DFT results

Task: estimate the optB88-vdW//rev-vdW-DF2 result for the reaction CO2* → CO* + O* on Mo(321) precovered with 9.0 CO per nm² (1.11 nm² cell) (remark: the same calculation in rev-vdW-DF2 missed its lab check on clean surfaces' barriers; the layer has a lower arrangement that the search missed; the barrier may be far too high, as the path may not begin at the reactant's lowest pose; the layer rearranges into a higher form than its reference, and a lower one may exist; the search may have missed a lower arrangement of the layer; any barrier to entering the layer is left out).
Answer: energy of the transition state relative to the gas-phase reactant -0.53 eV

Q: What does RPBE//rev-vdW-DF2 give for the reaction Cu(P(CH3)3)(acac)* → Cu(P(CH3)3)* + acac* on Al-terminated θ-CuAl2(001) precovered with 5.5 CH3 per nm² (1.83 nm² cell, acac: acetylacetonate) (remark: the surface itself rearranges; the layer rearranges into a higher form than its reference, and a lower one may exist; only an estimate, as no saddle converged)?
A: The energy of the transition state relative to the gas-phase reactant is 0.53 eV.

Q: What does optB88-vdW//rev-vdW-DF2 give for the reaction HBr* → Br* + H* on Si-terminated tetragonal MoSi2(112) precovered with 6.5 Br per nm² (1.24 nm² cell) (remark: the same calculation in rev-vdW-DF2 missed its lab check on clean surfaces' barriers; the layer has a lower arrangement that the search missed; the surface itself rearranges)?
A: The energy of the transition state relative to the gas-phase reactant is 0.18 eV and the energy of the transition state less that on the clean surface, both relative to the gas is 0.47 eV.

Task: estimate the RPBE//rev-vdW-DF2 result for the reaction Rh(EtCp)(cod)* → Rh(EtCp)* + cod* on Rh(111) precovered with 5.7 CO per nm² (1.57 nm² cell, cod: 1,5-cyclooctadiene) (remark: the barrier may be too high, as the path starts above the reactants' lowest state; any barrier to entering the layer is left out; DFT didn't follow the whole path).
Answer: energy of the transition state relative to the gas-phase reactant 2.47 eV

Task: estimate the RPBE//rev-vdW-DF2 result for the surface reaction SiI4_ads → SiI3_ads + I_ads on NiSi(010) terminated by both Ni and Si atoms (axis convention b < a < c) (remark: it probably has a faster way to split; an earlier saddle may be higher; a reactant or product has no intact minimum).
Answer: energy of the transition state relative to the gas-phase reactant -0.67 eV

Task: estimate the RPBE//rev-vdW-DF2 result for the reaction Rh(CH2CHCH2)(CO)2* → Rh(CH2CCH2)(CO)2* + H* on Si-terminated MnP-type RhSi(011) (axes b < a < c) precovered with 7.6 CH3 per nm² (1.58 nm² cell) (remark: the barrier may be far too high, as the path may not begin at the reactant's lowest pose; the layer rearranges into a higher form than its reference, and a lower one may exist; the search may have missed a lower arrangement of the layer; the barrier may be too low, as DFT didn't follow the whole path).
Answer: energy of the transition state relative to the gas-phase reactant 4.18 eV and energy of the transition state less that on the clean surface, both relative to the gas 3.50 eV

Q: What does RPBE//rev-vdW-DF2 give for the reaction Ru(acac)2(CO)2* → Ru(CH3C(O)CHC(CH2)O)(acac)(CO)2* + H* on Al/Ru-terminated RuAl(110) (acac: acetylacetonate)?
A: The energy of the transition state relative to the gas-phase reactant is 0.31 eV.

Q: What does r2SCAN+rVV10//rev-vdW-DF2 give for the reaction Ir(EtCp)(cod)* → Ir(cyclo[C(CHCH3)CHCHCHCH])(cod)* + H* on Ir(111) precovered with 5.6 CO per nm² (1.61 nm² cell, cod: 1,5-cyclooctadiene) (remark: the same calculation in rev-vdW-DF2 missed its lab check on clean surfaces' barriers; the barrier may be too high, as the path starts above the reactants' lowest state; any barrier to entering the layer is left out; only an estimate, as no saddle converged)?
A: The energy of the transition state relative to the gas-phase reactant is -0.75 eV.

Q: What does optB88-vdW//rev-vdW-DF2 give for the elementary step Si3H8* → SiH3SiH2* + SiH3* over the Si termination of TaSi2(10-12) in the presence of preadsorbed bromine (7.9 atoms/nm²) (1.53 nm² cell) (remark: the same calculation in rev-vdW-DF2 missed its lab check on clean surfaces' barriers; the layer has a lower arrangement that the search missed; the surface itself rearranges; the layer rearranges into a higher form than its reference, and a lower one may exist; may include a further rebuilding of the surface; only an estimate, as no saddle converged)?
A: The energy of the transition state relative to the gas-phase reactant is 2.17 eV.

Q: What does optB88-vdW//rev-vdW-DF2 give for (CH3)2NNH2* → N(CH3)2* + NH2* on PF3-precovered Ru(0001) (2.9 PF3/nm²) (1.02 nm² cell) (remark: the same calculation in rev-vdW-DF2 missed its lab check on clean surfaces' barriers; any barrier to entering the layer is left out)?
A: The energy of the transition state relative to the gas-phase reactant is -1.80 eV.

Q: What does r2SCAN+rVV10//rev-vdW-DF2 give for the reaction Ni(acac)2* → Ni(CH3C(O)CC(CH3)O)(acac)* + H* on Al/Ni-terminated NiAl(110) precovered with 3.0 C2H5 per nm² (1.64 nm² cell, acac: acetylacetonate) (remark: the same calculation in rev-vdW-DF2 missed its lab check on clean surfaces' barriers; any barrier to entering the layer is left out)?
A: The energy of the transition state relative to the gas-phase reactant is 0.03 eV.

Task: estimate the r2SCAN+rVV10//rev-vdW-DF2 result for *SiCl3N(C(CH3)(NCH3))(CH3) → *Me-amd + *SiCl3 on CoSi2(110) (Co/Si-term.) (Me-amd: N,N'-dimethylacetamidinate) (remark: the same calculation in rev-vdW-DF2 missed its lab check; the saddle is mainly another motion than the bond's breaking).
Answer: energy of the transition state relative to the gas-phase reactant -0.36 eV

Q: What does rev-vdW-DF2 give for the splitting of surface-bound NiCl2 into adsorbed NiCl and one chlorine adatom on the silicon-terminated (111) face of NiSi2 precovered with 7.8 hydrogen atoms per square nanometer (1.15 nm² cell) (remark: this method missed its lab check on clean surfaces' barriers; the layer rearranges into a higher form than its reference, and a lower one may exist)?
A: The energy of the transition state relative to the gas-phase reactant is -2.07 eV and the energy of the transition state less that on the clean surface, both relative to the gas is 1.05 eV.

Q: What does RPBE//rev-vdW-DF2 give for the reaction ScCp3* → Sc(cyclo[CCHCHCHCH])Cp2* + H* on Al/Sc-terminated Al3Sc(111) precovered with 2.5 (Cp) per nm² (2.03 nm² cell) (remark: the surface itself rearranges; any barrier to entering the layer is left out; only an estimate, as no saddle converged)?
A: The energy of the transition state relative to the gas-phase reactant is 1.87 eV.

Q: What does RPBE//rev-vdW-DF2 give for the elementary step Al(CH3)2Cl* → Al(CH3)2* + Cl* on IrAl(110) (Al/Ir termination, F precoverage 9.8 nm⁻²) (1.02 nm² cell) (remark: the layer has a lower arrangement that the search missed; the saddle has no imaginary mode on a rigid slab; the surface itself rearranges; the layer rearranges into a higher form than its reference, and a lower one may exist; the search may have missed a lower arrangement of the layer; may include a further rebuilding of the surface)?
A: The energy of the transition state relative to the gas-phase reactant is -0.96 eV.

Q: What does r2SCAN+rVV10//rev-vdW-DF2 give for the splitting of surface-bound Al(CH3)2Cl into surface-bound Al(CH3)2 and Cl on the Al/Co-terminated (110) face of CoAl already carrying 6.6 CO adsorbates per square nanometer (0.91 nm² cell) (remark: the same calculation in rev-vdW-DF2 missed its lab check on clean surfaces' barriers; any barrier to entering the layer is left out; the slab's lower magnetic state isn't used)?
A: The energy of the transition state relative to the gas-phase reactant is -0.62 eV.

Q: What does optB88-vdW//rev-vdW-DF2 give for Si3H8* → SiH3SiH2SiH2* + H* on Si-terminated C54-TiSi2(111) with preadsorbed C6H6 at 1.7 nm⁻² (1.82 nm² cell) (remark: the same calculation in rev-vdW-DF2 missed its lab check on clean surfaces' barriers; the saddle is mainly another motion than the bond's breaking)?
A: The energy of the transition state relative to the gas-phase reactant is -0.89 eV.

Task: estimate the optB88-vdW//rev-vdW-DF2 result for the reaction IrCl(CO)3* → Ir(CO)3* + Cl* on Si-terminated IrSi(011) (axes b < a < c) precovered with 3.8 N(CH3)2 per nm² (1.57 nm² cell) (remark: the same calculation in rev-vdW-DF2 missed its lab check on clean surfaces' barriers; any barrier to entering the layer is left out).
Answer: energy of the transition state relative to the gas-phase reactant -2.18 eV

Q: What does rev-vdW-DF2 give for the reaction Pt(CH3)3(Cp)* → Pt(CH2)(CH3)2(Cp)* + H* on Si-terminated PtSi(011) (axes b < a < c) precovered with 2.5 H per nm² (1.58 nm² cell) (remark: this method missed its lab check on clean surfaces' barriers; any barrier to entering the layer is left out)?
A: The energy of the transition state relative to the gas-phase reactant is 0.16 eV.